Simulation summary

PtCoO2 (space group R-3m), (11-20) surface, 8.6 Å film; rev-vdW-DF2; work function: 4.9 eV
GaAlN2 (space group Pmn21); DFT (LDA); calculated widest gap near the Fermi level: 3.074 eV; calculated gap between filled and empty levels: 3.074 eV
cubic cobalt (space group Fm-3m); DFT-PBEsol; magnetic moment: 1.6 μB/atom [experimental value: saturation moment per atom 1.7 μB (close-packed cubic)]
NbWGeSi3 (space group Pm), neutral W vacancy (next to 4 Ge and 6 Si), 24-atom cell, from the pure elements; r2SCAN+SOC (remark: doubtful: it includes the strain energy of another functional's geometry); formation energy: 3.7 eV
PdNi2 (space group P-3m1), neutral Pd-on-Ni antisite, 27-atom cell; DFT-PBE; mean outward shift of the defect site's first shell of neighbours: 0.043 Å; largest shift of a host atom: 0.084 Å
trigonal ScGe2SbSe5 (space group P3m1), sheet, 1 monolayer; DFT-r2SCAN; hole mass (harmonic mean over directions): 0.374 m_e
trigonal In6As2PSb3 (space group P31m); DFT-PBE (remark: doubtful: the k-mesh, or the interpolation on it, may be too coarse); elastic Debye temperature: 203.1 K
rhombohedral TiPbTe3 (space group R3m), sheet, 1 monolayer; rev-vdW-DF2; density of states within about 0.2 eV of the Fermi level: 0.551 states/eV per atom
germanium monosulfide, sheet; DFT (LDA); ionization potential: 4.5 eV
trigonal MoWB (space group P3m1), neutral B interstitial, 27-atom supercell, elemental reference states; DFT-r2SCAN; formation energy: 0.1 eV
rhombohedral ordered Cd0.5Hg0.5Te (space group R3m), neutral Hg-site vacancy (site 1 of 2), 32-atom supercell, elemental reference states; DFT-PBEsol; formation energy: 1.6 eV
tin diselenide, sheet; PBE+D3(BJ); ionization potential: 6.2 eV
(11-20)-oriented rhombohedral ZnCu6 surface (space group R-3m), 6.4 Å thick layer; WC; density of states within about 0.2 eV of the Fermi level: 0.371 states/eV per atom
monoclinic ordered ZrSi1.25Ge0.75 (space group Cm); PW91; volume: 18 Å³/atom
(110)-oriented tetragonal CuNiRu surface (space group I4mm), 9.1 Å thick layer; MACE-MPA-0 (machine-learned potential); surface energy: 2.1 J/m2
tetragonal ZrMgLi2O4 (space group I-4m2); DFT-PBEsol; volume: 10 Å³/atom
(010)-oriented monoclinic ordered YSc0.5Ga0.5N2 surface (space group Cm), 6.5 Å thick layer; DFT-r2SCAN; surface energy: 1.5 J/m2
tetragonal ordered Sn0.5Ge0.5S2 (space group I41/a), sheet, 2 layers thick; HSE06@PBE; ionization potential: 6.5 eV
hafnium oxide, (001) film, approximately 10 Å thick, with S on the outermost O sites; DFT-r2SCAN; electron affinity: 4.2 eV
orthorhombic Ti4CN3 (space group Cmmm), neutral C on the N site (site 1 of 2), simulation box of 32 atoms; DFT-PBE; mean outward shift of the defect site's first shell of neighbours: -0.017 Å; largest shift of a host atom: 0.033 Å
TaW2S6, sheet; DFT-PBE; work function: 5.7 eV
(010)-oriented monoclinic GeHfO4 surface (space group P21/m), 7.8 Å thick layer; DFT-PBEsol; mean distance to the nearest neighbour: 1.811 Å; distance between the film's outermost nuclei: 6.160 Å; shortest distance between two atoms: 1.732 Å
low quartz (silica), (0001)-oriented surface, 12.9 Å thick layer; DFT-PBE; surface energy: 2.2 J/m2 [experimental value: SiO2 (quartz, P3121): mean surface energy 0.78 J/m² (powder)]
ordered NbWS2Te1.5Se0.5, sheet; DFT-PBE; work function: 5.6 eV
FeCo3 (space group Pm-3m), (111) surface, 6.0 Å film; DFT (LDA); density of states within about 0.2 eV of the Fermi level: 1.060 states/eV per atom; spin polarisation near the Fermi level: -59.94 %; largest spin moment on one atom: 2.635 μB
(100)-oriented orthorhombic ordered In0.2Ga0.4Al0.4Sb surface (space group Imm2), 6.7 Å thick layer; PBE+D3; electron affinity: 4.5 eV
orthorhombic Co3PdSi8 (space group Cmmm), neutral N in an interstitial position, simulation box of 24 atoms; DFT (LDA); largest shift of a host atom: 0.512 Å
Ge3Si (space group R-3m), (10-11) surface, 10.3 Å film, hydrogen-capped; DFT (LDA); electron affinity: 3.8 eV
CaGaN (space group P4/nmm), O substituting for N, 1 in 8; DFT-PBE (remark: doubtful: the k-mesh, or the interpolation on it, may be too coarse); density of states within about 0.4 eV of the Fermi level: 0.132 states/eV per atom
(110)-oriented cubic HgBa surface (space group Pm-3m), 14.4 Å thick layer; DFT-r2SCAN (remark: doubtful: it includes the strain energy of another functional's geometry); surface energy: 0.5 J/m2
triclinic Ga6AsP3N2 (space group P1); r2SCAN+rVV10 (remark: doubtful: it includes the strain energy of another functional's geometry); formation energy: -0.5 eV/atom
tetragonal Zn2MgO3 (space group I-4m2), neutral O-site vacancy (next to 4 Zn), simulation box of 30 atoms; DFT-PBEsol; mean outward shift of the defect site's first shell of neighbours: -0.221 Å; largest shift of a host atom: 0.221 Å